DFT results

Compound & Symmetry & Case & Theory & Remark & Formation energy [eV] \\
\hline
ordered InAs$_{0.5}$Sb$_{0.5}$ & P1, #1 & v$_{As}$ (q = 0) defect (site 2 of 2), 32 atoms per supercell, pure elements as reference & r²SCAN+D3(BJ) & doubtful: it includes the strain energy of another functional's geometry & 2.67 \\